Calculated properties

At the HSE06 level, TaNa3Te4 (I-43m) shows a theoretical band-gap energy of 1.4 eV.
According to r2SCAN, Au2ScInS4 (P2/m) has a theoretical band-gap energy of 1.1 eV.